DFT results

WC in P-6m2, free-standing 0.71 nm thick (0001) film, 5 atomic layers, both faces W-terminated, with 6.8 Cl atoms/nm² adsorbed in an ordered layer on the top face by RPBE on rescaled r2SCAN geometries (remark: not checked against measurements; the adsorbed atoms are so close that they probably repel and overlap) -> adsorption energy per Cl atom (against ½ Cl2, negative if bound, without zero-point energy) -2.03 eV